Calculated properties

[rev-vdW-DF2] NaTaO3 in No. 161, (11-20) facet, 11.0 Å thick film: VBM depth below vacuum = 6.79 eV
[optB88-vdW] ordered MoS1.5Se0.5 in No. 11, 2D sheet, 1L (remark: doubtful): VBM depth below vacuum = 6.18 eV
[DFT-LDA] Ge2BiSb3Te8 in Pm, sheet, 1 layer (remark: doubtful): VBM depth below vacuum = 4.82 eV
[GGA-PBEsol] delta-ZnCl2, (100) facet, 6.4 Å thick film: VBM depth below vacuum = 7.42 eV
[PBE+D3] ordered In0.5Ga0.5Se, 2D sheet, in-plane strain εxx = εyy = +2% (remark: doubtful): VBM depth below vacuum = 5.86 eV
[HSE06+D3(BJ)] ordered Sn0.5Si0.5O2 in No. 31, (100) facet, 7.5 Å thick film (remark: doubtful: the cell's symmetry or starting geometry may have kept it from a lower structure): VBM depth below vacuum = 7.71 eV
[r²SCAN] MoSSe in No. 186, 2D sheet, 3-layer stack (remark: doubtful): VBM depth below vacuum = 3.99 eV
[HSE06@PBE] GaS, 2D sheet: VBM depth below vacuum = 6.84 eV
[r2SCAN+D3(BJ)] ZrTiP2Cl2 in No. 6, 2D sheet, 1L (remark: doubtful): VBM depth below vacuum = 6.72 eV
[GGA-PBE] MgTe in P6422, (10-10) surface, 10.3 Å film: VBM depth below vacuum = 5.60 eV
[DFT-LDA] WSSe in No. 160, 2D sheet, 2-layer stack (remark: doubtful): VBM depth below vacuum = 5.92 eV
[WC] SnPb3S2Se2, 2D sheet (remark: doubtful): VBM depth below vacuum = 4.48 eV